Simulation summary

Formula	Symmetry	System	Theory	Remark	Result	experimental value
ZrSnSe2S2	P-4, #81	neutral Sn vacancy (next to 4 S), 24-atom host supercell	LDA	-	calculated largest gap near EF 0.608 eV; calculated HOMO-LUMO energy gap ΔEHL 0.608 eV	-
V2Te9	C2/c	neutral F interstitial, 44-atom cell	HSE06+D3(BJ)	doubtful: the cells may be in different spin or electronic states, so their differences needn't come from the stated change	calculated largest gap near EF 0.435 eV; calculated HOMO-LUMO energy gap ΔEHL 0.435 eV; total spin magnetic moment of the cell 7 μB; max. atomic spin moment ms 1.832 μB	-
Cs2BaSn2Te4	C2/m, #12	neutral Cs vacancy, 27-atom host supercell	PBEsol	-	calculated largest gap near EF 0.656 eV; calculated HOMO-LUMO energy gap ΔEHL 0.000 eV	-
zinc-blende CdSe	F-43m	Ca substituting for Cd, 1 in 16	ωB97X	-	calculated largest gap near EF 5.583 eV; calculated HOMO-LUMO energy gap ΔEHL 5.583 eV	undoped CdSe (zincblende, F-43m): band gap = 1.7 eV (300 K)
delafossite YCuO2	R-3m	Si substituting for O, 6.25% Si	PBEsol	doubtful	calculated largest gap near EF 0.793 eV	undoped YCuO2 (phase not stated): optical gap = 3.5 eV
Cs2PbSbH	P2_1/m, #11	As at the Sb position, 1 out of 8	HSE06	-	calculated largest gap near EF 0.758 eV; calculated HOMO-LUMO energy gap ΔEHL 0.758 eV	-
galena (PbS)	Fm-3m	-	HSE06	-	calculated largest gap near EF 0.753 eV; calculated HOMO-LUMO energy gap ΔEHL 0.753 eV	band gap = 0.41 eV (bulk)
ordered In0.5Al0.5P0.25As0.75	P-4m2, #115	Se at the P position, 1 out of 4	HSE06	-	calculated largest gap near EF 1.429 eV; calculated HOMO-LUMO energy gap ΔEHL 0.000 eV	-